| formula | symmetry | system | theory | volume per atom [Å³ per atom] |
|---|---|---|---|---|
| aluminum diboride | P6/mmm, No. 191 | -0.5% uniaxial deformation along [0001] | MACE-MPA-0 (machine-learned potential) | 8 |